When In1 Pt2 Zr1 [No. 225] is calculated with r²SCAN, the unscreened plasma energy of free electrons is 5.82 eV, the lowest plasmon is 12.61 eV, the sunlight absorbed by an opaque piece is 39 %, the daylight through a 10 nm film is 44 % and the mean interband ε2 from 800 to 2500 nm is 33.
When Cl1 F2 H1 Pb1 [No. 11] is calculated with r2SCAN shifted to the HSE06 gap+SOC, the refractive index at long wavelengths is 1.94, the electronic permittivity is 3.77, the refractive index at 589 nm is 1.99, the birefringence at long wavelengths is 0.127, the birefringence at 589 nm is 0.146 and the Abbe number is 25.
When Ag1 Br4 Na1 Pb1 [No. 74] is calculated with r2SCAN+SOC, the r2SCAN gap with the coupling is 2.67 eV.
When F8 Pb2 Ru1 [No. 12] is calculated with r2SCAN shifted to the HSE06 gap, the refractive index at long wavelengths is 1.73, the electronic permittivity is 2.99, the refractive index at 589 nm is 1.76, the birefringence at long wavelengths is 0.053, the birefringence at 589 nm is 0.061 and the onset of direct absorption at 1 per μm is 3.94 eV.
We ran r²SCAN on Cu3 Ga5 Sr2 [No. 72] and found that its mean Bader charge (Sr) is 1.36 e, its mean Bader charge (Cu) is -0.49 e and its mean Bader charge (Ga) is -0.25 e.
When C8H10MnN4O6 [No. 14] is calculated with r2SCAN+rVV10, the electron density of states mass is 7.0 m_e, the effective density of conduction states at 300 K is 4.6e+20 per cm³, the distance to the next conduction band of its spin is 0.00 eV, the hole mass is 14 m_e, the hole density of states mass is 10 m_e and the effective density of valence states at 300 K is 8.1e+20 per cm³.
When Ca1 Sr5 Te6 [No. 12] is calculated with r2SCAN+rVV10, the mean Bader basin volume (Sr) is 20.5 Å³, the mean Bader basin volume (Ca) is 15.4 Å³ and the mean Bader basin volume (Te) is 52.7 Å³.
When Cs1 O7 P2 Ru1 [No. 5] is calculated with r2SCAN shifted to the HSE06 gap, the computed onset above band gap is 0.02 eV, the onset of direct absorption at 10 per μm is 5.93 eV, the direct absorption at 589 nm is 0.00 per μm and the efficiency of an ideal solar cell 0.5 μm thick by direct absorption is 7.1 %.